DFT results

We ran PBE+D3(BJ) on a 2D form of Se8 Sn2 Ti1 Zr1 (P2/m, #10) (1 layer thick) and found that its cleavage energy Ecl is 0.4 J/m2. When a 2D form of As2 Ge1 Pb1 (Cm, #8) (number of layers: 2) is calculated with PBE+D3(BJ), the cleavage energy Ecl is 0.7 J/m2.